Simulation summary

With DFT-PBEsol, we obtain for VSi2 (I4/mmm) a calculated band gap of 0.00 eV. When VSi2 (P6222) is measured, the band gap is 0 eV (a metal, no gap).
Calculations on KMo3Te3 (P63/m) with DFT-r2SCAN yield a calculated band gap of 0.00 eV.
Calculations on Zn2GeSiAs4 (I-42m, tetragonal) with DFT-HSE06 yield a calculated band gap of 0.47 eV.
With G0W0 with spin-orbit coupling, we obtain for TiSn5O12 (Pc, monoclinic) a calculated band gap of 3.36 eV.